| Compound | Case | Theory | Remark | Result |
|---|---|---|---|---|
| bare, unpassivated (001) surface of the monoclinic polymorph of HfO2 | N atom (bonded to 2 C and Hf, and to Hf of the surface; N-C 1.47 to 1.48 Å, N-Hf 2.52 Å, N-surface Hf 2.18 Å) of intact adsorbed HfCp(NMe2)3, coverage = 0.95/nm2 | HSE06 ΔSCF on r2SCAN+rVV10 geometries | its lab check passed, but had no case like this; the surface is metastable, as it has a lower form; partly dissociated, with a bond stretched by over 18%; a bond of the surface opens | N 1s BE (vs. E_vac of the adsorbate-free surface, one-point calibration to experiment) 403.68 eV |
| (2×1)-reconstructed Si(100) surface with each dimer atom capped by one F | N atom (in C2H8NSi; bonded to 2 C and Si) of reacted SiH3(NMe2) (split into C2H8FNSi (with F from the slab, with no bond to the surface) and H (on Si)), coverage = 0.85/nm2 | HSE06 ΔSCF on r2SCAN+rVV10 geometries | its lab check passed, but had no case like this; other products may be lower | N 1s BE (vs. E_vac of the adsorbate-free surface, one-point calibration to experiment) 404.42 eV |
| dried amorphous SiO2, with strained, exposed Si and 1.4 free OH per nm² | N atom (bonded to 2 C and Ta; one of 3 alike) of intact adsorbed Ta(NMe2)5, coverage 0.69 per nm² | r2SCAN ΔSCF on r2SCAN+rVV10 geometries | its lab check passed, but had no case like this; one small patch, and a learned potential made the glass; the surface is metastable, as it has a lower form; at best metastable, as a reacted form is lower | N 1s BE (vs. E_vac of the adsorbate-free surface, one-point calibration to experiment) 404.37 eV |
| AlN(10-10) fully covered with Al-NH2 and N-H groups (one NH2 per top Al, one H per top N) | surface N atom (bonded to 2 H and Al, and to Al of the adsorbate; donating 2 H bonds to N; 0.2 Å above the adsorbate-free surface's top heavy atom) beside intact adsorbed AlMe2Cl, coverage = 1.08/nm2 | PBEsol ΔSCF on r2SCAN+rVV10 geometries | its lab check passed, but had no case like this | N 1s BE (vs. E_vac of the adsorbate-free surface, one-point calibration to experiment) 402.59 eV; N 1s relative binding energy (substrate line set to zero) 1.65 eV |
| bare GaN(10-10) | surface N atom (bonded to 3 Ga, and to Si of the adsorbate; level with the adsorbate-free surface's top heavy atom; one of 2 alike) beside reacted trisilylamine (split into H7NSi3 (on N) and 2 × H (on Ga)), coverage 1.01 per nm² | r2SCAN ΔSCF on r2SCAN+rVV10 geometries | its lab check passed, but had no case like this; other products may be lower | N 1s BE (vs. E_vac of the adsorbate-free surface, one-point calibration to experiment) 402.46 eV; N 1s relative binding energy (substrate line set to zero) 0.67 eV; ΔBE_initial(N 1s) vs. substrate peak 0.29 eV; final-state contribution to the N 1s core-level shift relative to the substrate peak 0.38 eV |
| β-Si3N4(0001) surface with 6.0 NH2 and 6.0 NH groups per nm² | N atom (in C12H29N3Ta; bonded to 2 C and Ta; one of 2 alike) of the adsorbed product of the step N-H* + Ta(NtBu)(NEt2)3 → N-Ta(NtBu)(NEt2)2* + HNEt2, coverage = 0.67/nm2 | r2SCAN ΔSCF on r2SCAN+rVV10 geometries | its lab check passed, but had no case like this; the product may have lower forms | N 1s BE (vs. E_vac of the adsorbate-free surface, one-point calibration to experiment) 402.02 eV; N 1s relative binding energy (substrate line set to zero) 1.60 eV; ΔBE_initial(N 1s) vs. substrate peak 1.52 eV; final-state contribution to the N 1s core-level shift relative to the substrate peak 0.08 eV |
| clean, distorted cubic TaN(100) surface | N atom (bonded to Ta of the surface) of adsorbed atomic N, coverage = 0.65/nm2 | r2SCAN ΔSCF on r2SCAN+rVV10 geometries | its lab check passed, but had no case like this; the thin slab distorts; the surface is metastable, as it has a lower form; the slab is probably too thin, so it may be 0.4 eV off; a bond of the surface opens | N 1s BE (vs. E_F, one-point calibration to experiment) 394.87 eV; N 1s relative binding energy (substrate line set to zero) -3.55 eV; ΔBE_initial(N 1s) vs. substrate peak -3.82 eV; final-state contribution to the N 1s core-level shift relative to the substrate peak 0.27 eV |
| surface-hydroxylated m-ZrO2(-111) (4.5 OH_br/nm²) | N atom (in C4H12HfN2; bonded to 2 C and Hf, and to Zr of the surface) of the adsorbed product of the step O-H* + O-Hf(NMe2)3* → (O)2Hf(NMe2)2* + HNMe2 (earlier: Hf(NMe2)4 binds at O-H and loses NMe2 as HNMe2), coverage = 0.75/nm2 | PBEsol ΔSCF on r2SCAN+rVV10 geometries | its lab check passed, but had no case like this; the product may have lower forms | N 1s BE (vs. E_vac of the adsorbate-free surface, one-point calibration to experiment) 402.78 eV |
| TiN(100) (clean surface) | surface N atom (bonded to 5 Ti, and to Al of the adsorbate; level with the adsorbate-free surface's top heavy atom) beside the adsorbed product of the step AlMe3 → AlMe2* + Me*, coverage = 0.86/nm2 | RPBE ΔSCF on r2SCAN+rVV10 geometries | its lab check passed, but had no case like this; the program warned about the relaxation's electronic state; the product may have lower forms | N 1s BE (vs. E_F, one-point calibration to experiment) 397.16 eV; N 1s relative binding energy (substrate line set to zero) -0.06 eV |
| W(110) (clean surface) | N atom (bonded to 3 H, and to W of the surface) of intact adsorbed NH3, coverage = 0.88/nm2 | PBEsol ΔSCF on r2SCAN+rVV10 geometries | its lab check passed, but had no case like this | N 1s BE (vs. E_F, one-point calibration to experiment) 400.15 eV |
| amorphous InGaZnO4 with 6.9 OH per nm² | N atom (in C6H16HfN2; bonded to 2 C and Hf) of the adsorbed product of the step O-H* + O-Hf(NEtMe)3* → (O)2Hf(NEtMe)2* + HNEtMe (earlier: Hf(NEtMe)4 binds at O-H and loses NEtMe as HNEtMe), coverage 0.86 per nm² | r2SCAN ΔSCF on r2SCAN+rVV10 geometries | its lab check passed, but had no case like this; one small patch, and a learned potential made the glass; the surface is metastable, as it has a lower form; the product may have lower forms | N 1s BE (vs. E_vac of the adsorbate-free surface, one-point calibration to experiment) 402.87 eV |
| TaN(001)/a-HfO2/TaN(001) stack with 4.8 extra O atoms per nm² | N atom (bonded to 5 Ta at 2.08 to 2.22 Å; 2.1 Å from the defect's centre; 1.5 Å into the electrode from the electrode's outer plane) at interstitial H (3.2 Å into the electrode from the electrode's outer plane) in a stack | PBEsol ΔSCF on r2SCAN geometries | atoms' shifts narrowly missed their lab check; one small model of the interface; the stack has a lower, rebuilt form | Fermi-level-referenced N 1s binding energy (calibrated with one measured line) 397.46 eV; ΔBE of N 1s (reference: mean line inside the electrode, defect absent) -0.84 eV; initial-state N 1s CLS vs. the mean electrode-interior line without the defect -0.92 eV; screening contribution to the N 1s binding-energy shift, referenced to the average inside the electrode of the defect-free stack 0.08 eV |
| clean p(2×2)-reconstructed Si0.5Ge0.5(100) surface with asymmetric dimers | N atom (bonded to H and 2 Si, and to Si of the surface) of intact adsorbed SiMe3(NHSiMe3), coverage = 0.82/nm2 | HSE06 ΔSCF on r2SCAN+rVV10 geometries | its lab check passed, but had no case like this; one random arrangement of the alloy | N 1s BE (vs. E_vac of the adsorbate-free surface, one-point calibration to experiment) 404.49 eV |
| surface-hydroxylated anatase TiO2(001) (4.7 OH_t/nm²) | N atom (in C6H18N3Zr; bonded to 2 C and Zr, and to Ti of the surface; one of 2 alike) of the adsorbed product of the step O-H* + Zr(NMe2)4 → O-Zr(NMe2)3* + HNMe2, coverage = 0.78/nm2 | HSE06 ΔSCF on r2SCAN+rVV10 geometries | its lab check passed, but had no case like this; the real surface's full reconstruction is left out; the product may have lower forms | N 1s BE (vs. E_vac of the adsorbate-free surface, one-point calibration to experiment) 403.59 eV |
| Ta(110) (clean surface) | N atom (in H3NSi3; bonded to 3 Si, and to 2 Ta of the surface) of reacted trisilylamine (split into H3NSi3 (on Ta) and 6 × H (on Ta)), coverage = 0.81/nm2 | PBEsol ΔSCF on r2SCAN+rVV10 geometries | its lab check passed, but had no case like this; other products may be lower | N 1s BE (vs. E_F, one-point calibration to experiment) 398.06 eV |
| clean (100) surface of germanium with p(2×2) ordering of buckled dimers | N atom (in C2H6N; bonded to 2 C, and to Ge of the surface) of the adsorbed product of the step Sn(NMe2)4 → Sn(NMe2)3* + NMe2*, coverage = 0.78/nm2 | HSE06 ΔSCF on r2SCAN+rVV10 geometries | its lab check passed, but had no case like this; the product may have lower forms | N 1s BE (vs. E_vac of the adsorbate-free surface, one-point calibration to experiment) 402.63 eV |
| fluorinated wurtzite-phase ZnO(10-10) carrying 11.9 F/nm² | N atom (bonded to 2 H and C, and to Zn of the surface; donating an H bond to F) of intact adsorbed aniline, coverage = 0.75/nm2 | r2SCAN ΔSCF on r2SCAN+rVV10 geometries | its lab check passed, but had no case like this; the surface is metastable, as it has a lower form; a bond of the surface opens | N 1s BE (vs. E_vac of the adsorbate-free surface, one-point calibration to experiment) 407.13 eV |
| a-Al2O3-coated a-InGaZnO4 | added N atom (bonded to 1 N at 1.35 Å, 1 Al at 2.01 Å, 1 Zn at 2.03 Å and 1 In at 2.18 Å; 0.1 Å into the amorphous InGaZnO4 from the interface) at an O vacancy with 2 N in place of 2 O beside it (charge +3; spin moment 1 μB; 0.5 Å into the amorphous Al2O3 from the interface) in a stack | HSE06 ΔSCF | atoms' shifts narrowly missed their lab check; one small model of the interface; the mean of any spin-split line; includes a wider rearrangement of the stack; an unsure alignment; atoms move off their sites | XPS binding energy of N 1s from the valence-band edge of amorphous InGaZnO4, with single-line calibration to experiment 396.29 eV |
| Ru(0001)-(2×2) with 0.25 ML of O in hcp sites | N atom (in C8H20N2Si; bonded to 2 C and Si) of reacted SiH2(NEt2)2 (split into C8H20N2Si (on O and Ru) and 2 × H (on Ru)), coverage = 0.57/nm2 | RPBE ΔSCF on r2SCAN+rVV10 geometries | its lab check passed, but had no case like this; other products may be lower | N 1s BE (vs. E_F, one-point calibration to experiment) 397.87 eV |
| bare Cu(111) | N atom (bonded to 2 C and As; one of 2 alike) of intact adsorbed As(NMe2)3, coverage 1.14 per nm² | PBEsol ΔSCF on r2SCAN+rVV10 geometries | its lab check passed, but had no case like this; the hole is probably overscreened in this small cell | N 1s BE (vs. E_F, one-point calibration to experiment) 398.98 eV |
| Cu2O(111) (clean surface) | N atom (in H8NSi3; bonded to 3 Si) of reacted trisilylamine (split into H8NSi3 (on Cu and O) and H (on Cu)), coverage = 0.81/nm2 | r2SCAN ΔSCF on r2SCAN+rVV10 geometries | its lab check passed, but had no case like this; another termination may be more stable; the surface is metastable, as it has a lower form; other products may be lower | N 1s BE (vs. E_vac of the adsorbate-free surface, one-point calibration to experiment) 403.24 eV |
| pristine α-Al2O3(0001) | N atom (bonded to H, and to O and Al of the surface; donating an H bond to O) of intact adsorbed NH, coverage = 0.73/nm2 | PBEsol ΔSCF on r2SCAN+rVV10 geometries | less sure, as electrons probably drifted into a level that the hole pulls down | N 1s BE (vs. E_vac of the adsorbate-free surface, one-point calibration to experiment) 403.68 eV |
| clean Si-Co-Si trilayer-terminated CoSi2(111) | N atom (bonded to H and 2 C, and to Si of the surface) of intact adsorbed HNEtMe, coverage = 0.91/nm2 | r2SCAN ΔSCF on r2SCAN+rVV10 geometries | its lab check passed, but had no case like this | N 1s BE (vs. E_F, one-point calibration to experiment) 400.60 eV |
| GaAs(110) (clean surface) | N atom (bonded to 2 C and Ti, and to Ga of the surface; one of 2 alike) of intact adsorbed Ti(NMe2)4, coverage = 0.74/nm2 | r2SCAN ΔSCF on r2SCAN+rVV10 geometries | its lab check passed, but had no case like this | N 1s BE (vs. E_vac of the adsorbate-free surface, one-point calibration to experiment) 403.64 eV |